Computed values

Y2Fe2O5 (space group P42/m, No. 84) | optB88-vdW (remark: doubtful: it includes the strain energy of another functional's geometry) | E_f: -2.80 eV per atom
HfZrMoN2 (space group Cm, No. 8) | DFT (PBEsol) | E_f: -1.39 eV per atom